Task: estimate the r2SCAN result for rhombohedral ZrAs2O6 (R-3).
Answer: total magnetic moment per atom 0.0 μ_B/atom

Q: What does r2SCAN give for tetragonal MnCoGa2 (P42/mnm)?
A: The ΔH_f is -0.2 eV per atom.

Q: What does r2SCAN give for tetragonal KTlH4 (I41/a)?
A: The ΔH_f is 0.1 eV per atom.

Q: What does r2SCAN give for monoclinic ScHfTi2N5 (Cm)?
A: The formation energy ΔE_cp relative to the most competing phases is 29 meV atom⁻¹.

Q: What does r2SCAN+rVV10 give for orthorhombic CsCu2NbSe4 (Ama2)?
A: The calculated density is 5.12 g/cm3, the formation energy ΔE_cp relative to the most competing phases is -22 meV atom⁻¹ and the cohesive energy is 4.22 eV per atom.

Task: estimate the optB86b-vdW result for monoclinic SnSbAsTe (P21/m).
Answer: ΔH_f -0.1 eV per atom

Task: estimate the r2SCAN+U result for tetragonal MnSn2F6 (P42/m).
Answer: ΔH_f -2.5 eV per atom

Task: estimate the r2SCAN+rVV10 result for triclinic Au2O(PO4) (P-1).
Answer: calculated V(dE_g/dV) -0.16 eV, bandgap shift per unit pressure 8.5 meV per GPa and calculated dE_g^dir/d ln V 0.00 eV

Q: What does r2SCAN give for a (211) slab of tetragonal Nb2Si (I4/mcm)?
A: The vacuum work function is 4.3 eV.

Q: What does HSE06 give for hexagonal Cs2Nb3Tc3Te6 (P-6)?
A: The calculated minimum direct energy gap is 1.06 eV and the calculated band gap in the presence of spin-orbit coupling is 0.97 eV.

Q: What does r2SCAN+rVV10 give for Ni2MnS2 (P-3m1)?
A: The total magnetic moment per atom is 0.6 μ_B/atom.

Task: estimate the r2SCAN result for triclinic V4O3(PO4)2 (P-1).
Answer: calculated density 4.13 g/cm3, formation energy ΔE_cp relative to the most competing phases -9 meV atom⁻¹ and cohesive energy 5.92 eV per atom